When polar orthorhombic (Pca21) Hf0.5Zr0.5O2 with Gd on 12.5% of the cation sites and compensating vacancies on 3.12% of the O sites ((001) film, biaxial strain ε = -2%, one quasi-random cation arrangement in a Hf14Zr14Gd4O62 cell) is calculated with r²SCAN (remark: not checked against measurements), the mean strain-clamped static permittivity, electronic plus ionic is 23.2, the static dielectric constant perpendicular to the film plane at constant strain is 26.7, the direction-averaged optical permittivity is 4.75, the low-frequency dielectric constant along [100], the long axis, at constant strain is 20.0, the ε_22(0), electronic plus ionic, at fixed strain is 22.8 and the ε_33^S (static, polar axis c) is 26.7.
When the perovskite polymorph of SrTiO3 ((111) film clamped to the lattice of BaSnO3, space group Cc, pseudocubic axes a ≤ b ≤ c, single domain at 0 K and fixed strain) is calculated with LDA (remark: the same calculation in r2SCAN+rVV10 missed its lab check; the cell is polar, so this may be a frozen ferroelectric's response; omits the quantum motion that keeps real SrTiO3 non-polar), the orientationally averaged static dielectric constant is 51.2, the through-thickness static relative permittivity is 36.1, the static dielectric constant ε_0 in the a direction is 36.6, the total (electronic + ionic) dielectric constant along b is 58.4 and the static dielectric tensor component ε_cc is 58.6.
We ran r²SCAN on t-Hf0.5Zr0.5O2:Mg (P42/nmc) with 3.12% Mg on the cation sublattice and 1.56% charge-compensating V_O on the O sublattice (ε_xx = ε_yy = -2% referred to the polar phase's (111) plane, this phase's own lowest-energy orientation, one SQS realization, Zr16Hf15MgO63) (remark: the same calculation in r2SCAN+rVV10 missed its lab check; the tetragonal cell is distorted, and is tetragonal only on average) and found that its mean strain-clamped static permittivity, electronic plus ionic is 32.8, its clamped out-of-plane static dielectric constant, with the fourfold axis tilted about 55° from the normal is 32.5, its smallest eigenvalue of the static ε_r tensor at zero strain change is 18.1, its intermediate principal static dielectric constant (strain-clamped) is 36.8 and its highest principal component of the static clamped-strain permittivity is 43.3.
When anatase-type TiO2 containing 1 interstitial H and 1 Ti-site La for every 8 formula units (energetically most favorable arrangement found, stress-free cell (P1), referred to ideal anatase axes with a ≤ b, mechanically clamped single-domain response at 0 K) is calculated with PBEsol (remark: the same calculation in r2SCAN+rVV10 missed its lab check; the cell is polar, so this may be a frozen ferroelectric's response), the orientationally averaged static dielectric constant is 44.4, the static dielectric constant ε_0 in the a direction is 67.9, the total (electronic + ionic) dielectric constant along b is 36.8 and the static dielectric tensor component ε_cc is 28.4.
When polar orthorhombic (Pca21) ZrO2 with Mg on 3.12% of the cation sites and compensating vacancies on 1.56% of the O sites ((111) film at -1% biaxial strain, one quasi-random Zr31MgO63 cell) is calculated with r²SCAN (remark: not checked against measurements), the mean strain-clamped static permittivity, electronic plus ionic is 25.0, the static dielectric constant perpendicular to the film plane at constant strain is 26.1, the direction-averaged optical permittivity is 4.96, the low-frequency dielectric constant along [100], the long axis, at constant strain is 21.1, the ε_22(0), electronic plus ionic, at fixed strain is 26.3 and the ε_33^S (static, polar axis c) is 27.7.
When monoclinic Y:HfO2 (space group P21/c) with 12.5% Y on the cation sublattice, 3.12% compensating vacancies on the O sublattice and sequential dopant filling of adjacent cation layers perpendicular to the polar phase's c axis (variable-cell relaxation to zero stress, Hf28Y4O62 supercell) is calculated with r²SCAN+rVV10, the mean strain-clamped static permittivity, electronic plus ionic is 18.3, the smallest eigenvalue of the static ε_r tensor at zero strain change is 15.9, the intermediate principal static dielectric constant (strain-clamped) is 18.4 and the highest principal component of the static clamped-strain permittivity is 20.6.
When anatase TiO2 co-doped with 2 Al and 1 Mo on Ti sites per 8 formula units (lowest-energy ordering found, stress-free Cm structure, ideal anatase setting with a ≤ b, clamped single-domain response at 0 K) is calculated with PBEsol (remark: the same calculation in r2SCAN+rVV10 missed its lab check), the orientationally averaged static dielectric constant is 34.1, the static dielectric constant ε_0 in the a direction is 36.5, the total (electronic + ionic) dielectric constant along b is 41.6 and the static dielectric tensor component ε_cc is 24.3.
When polar orthorhombic (Pca21) ZrO2 with Sr on 3.12% of the cation sites and compensating vacancies on 1.56% of the O sites ((001) film at +2% biaxial strain, one quasi-random Zr31SrO63 cell) is calculated with PBEsol (remark: not checked against measurements), the mean strain-clamped static permittivity, electronic plus ionic is 29.4, the static dielectric constant perpendicular to the film plane at constant strain is 30.8, the direction-averaged optical permittivity is 5.44, the low-frequency dielectric constant along [100], the long axis, at constant strain is 24.3, the ε_22(0), electronic plus ionic, at fixed strain is 33.0 and the ε_33^S (static, polar axis c) is 30.8.
We ran r²SCAN on P21/c Hf0.5Zr0.5O2 with 3.12% of the cations replaced by Ca, charge-balanced by O vacancies at 1.56% site concentration (ε_xx = ε_yy = 0% referred to the polar phase's (111) plane, this phase's own lowest-energy orientation, one SQS realization, Zr16Hf15CaO63) (remark: not checked against measurements; the monoclinic phase is strongly distorted) and found that its mean strain-clamped static permittivity, electronic plus ionic is 27.4, its static permittivity normal to the film at fixed strain, with its long axis at about 55° to the film's normal, its twofold axis at about 55° to the film's normal and the normal within its acute angle is 22.2, its direction-averaged optical permittivity is 4.63, its smallest eigenvalue of the static ε_r tensor at zero strain change is 16.6, its intermediate principal static dielectric constant (strain-clamped) is 24.2 and its highest principal component of the static clamped-strain permittivity is 41.2.
We ran LDA on t-ZrO2:Ga (P42/nmc) with 6.25% Ga on the cation sublattice and 1.56% charge-compensating V_O on the O sublattice (ε_xx = ε_yy = +3% referred to the polar phase's (111) plane, this phase's own lowest-energy orientation, one SQS realization, Zr30Ga2O63) (remark: the same calculation in r2SCAN+rVV10 missed its lab check; the tetragonal cell is distorted, and is tetragonal only on average) and found that its mean strain-clamped static permittivity, electronic plus ionic is 38.3, its clamped out-of-plane static dielectric constant, with the fourfold axis tilted about 55° from the normal is 28.6, its smallest eigenvalue of the static ε_r tensor at zero strain change is 20.0, its intermediate principal static dielectric constant (strain-clamped) is 36.4 and its highest principal component of the static clamped-strain permittivity is 58.5.
We ran r²SCAN on polar orthorhombic (Pca21) Hf0.5Zr0.5O2 with Er on 6.25% of the cation sites and compensating vacancies on 1.56% of the O sites ((001) film, biaxial strain ε = +2%, one quasi-random cation arrangement in a Hf15Zr15Er2O63 cell) (remark: not checked against measurements) and found that its mean strain-clamped static permittivity, electronic plus ionic is 26.1, its static dielectric constant perpendicular to the film plane at constant strain is 27.5, its direction-averaged optical permittivity is 4.78, its low-frequency dielectric constant along [100], the long axis, at constant strain is 21.4, its ε_22(0), electronic plus ionic, at fixed strain is 29.4 and its ε_33^S (static, polar axis c) is 27.5.
When t-phase Hf0.5Zr0.5O2 (space group P42/nmc) with 6.25 cation% Ce (ε_xx = ε_yy = -3% referred to the polar phase's (001) plane, this phase's own lowest-energy orientation, one SQS realization, Hf15Zr15Ce2O64) is calculated with r²SCAN (remark: the same calculation in r2SCAN+rVV10 missed its lab check), the mean strain-clamped static permittivity, electronic plus ionic is 53.6, the through-thickness static dielectric constant κ at constant strain, for a film with its fourfold axis along the normal is 18.6, the smallest eigenvalue of the static ε_r tensor at zero strain change is 18.6, the intermediate principal static dielectric constant (strain-clamped) is 60.4 and the highest principal component of the static clamped-strain permittivity is 81.8.
When a rutile TiO2 supercell (8 formula units) containing 1 oxygen vacancy and 2 Ga substituting for Ti (coherent (110) epitaxy on MoO2, most stable of the configurations tested, P1, ideal rutile setting with a ≤ b, single-domain state at 0 K, strain held fixed) is calculated with LDA (remark: the same calculation in r2SCAN+rVV10 missed its lab check; for one orientation of the dopants; the cell is polar, so this may be a frozen ferroelectric's response; undoped rutile TiO2 comes out much too soft), the orientationally averaged static dielectric constant is 48.6, the through-thickness static relative permittivity is 35.3, the static dielectric constant ε_0 in the a direction is 54.4, the total (electronic + ionic) dielectric constant along b is 54.9 and the static dielectric tensor component ε_cc is 36.5.
We ran PBEsol on polar orthorhombic (Pca21) HfO2 with Al on 3.12% of the cation sites, Gd on 3.12% of the cation sites and compensating vacancies on 1.56% of the O sites (stress-free, one quasi-random Hf30AlGdO63 cell) and found that its mean strain-clamped static permittivity, electronic plus ionic is 22.5, its low-frequency dielectric constant along [100], the long axis, at constant strain is 19.5, its ε_22(0), electronic plus ionic, at fixed strain is 24.6 and its ε_33^S (static, polar axis c) is 23.4.
When P21/c HfO2 with 6.25% of the cations replaced by Ba, charge-balanced by O vacancies at 3.12% site concentration (ε_xx = ε_yy = 0% referred to the polar phase's (001) plane, this phase's own lowest-energy orientation, one SQS realization, Hf30Ba2O62) is calculated with PBEsol (remark: not checked against measurements), the mean strain-clamped static permittivity, electronic plus ionic is 19.4, the static κ normal to the film at fixed strain, long axis out-of-plane, 2-fold axis in-plane is 16.5, the direction-averaged optical permittivity is 4.91, the smallest eigenvalue of the static ε_r tensor at zero strain change is 16.2, the intermediate principal static dielectric constant (strain-clamped) is 20.7 and the highest principal component of the static clamped-strain permittivity is 21.3.
We ran r²SCAN on N-substituted m-phase ZrO2 (P21/c) with an anion-site N fraction of 3.12% and a compensating O-vacancy fraction of 1.56% (epitaxially constrained to the polar phase's 0% biaxially strained (001) plane, in its own most stable orientation, Zr32O61N2 cell) (remark: not checked against measurements) and found that its mean strain-clamped static permittivity, electronic plus ionic is 20.2, its static κ normal to the film at fixed strain, long axis out-of-plane, 2-fold axis in-plane is 17.3, its direction-averaged optical permittivity is 4.96, its smallest eigenvalue of the static ε_r tensor at zero strain change is 16.9, its intermediate principal static dielectric constant (strain-clamped) is 21.6 and its highest principal component of the static clamped-strain permittivity is 22.0.